{"compound": "melt-quenched amorphous InGaZnO₄ (quench rate 270 K/ps)", "system": "O atom (bonded to 2 In, 1 Ga and 1 Zn at 2.02 to 2.15 Å), quenched structure 3, no defects", "method": "HSE06 on r2SCAN geometries", "remark": "such values missed their lab check; a learned potential made the glass", "¹⁷O QCC (C_Q) [MHz]": -3.10}